With PBEsol, we obtain for a neutral Ta monovacancy in Li2TaNbO6 in R3 (40-atom cell) a computed widest band gap in the vicinity of the Fermi level of 2.131 eV and a computed gap between the highest occupied and lowest unoccupied levels of 0.000 eV. Calculations on a (001) surface slab of MnP (about 9 Å thick) with r2SCAN+rVV10 (remark: doubtful: a missing or small moment may come from starting with too little spin, or none) yield a DOS within ~0.2 eV of EF of 1.154 states/eV per atom. With PBE, we obtain for a neutral La monovacancy in LaPt3Si in Pm (30-atom cell, from the pure elements) (remark: doubtful: it includes the strain energy of another functional's geometry) a formation enthalpy of 4.26 eV. With r2SCAN+D4, we obtain for the (11-20) surface of Ga5P3As2 in R3m (5.9 Å film) an electron affinity of 4.82 eV.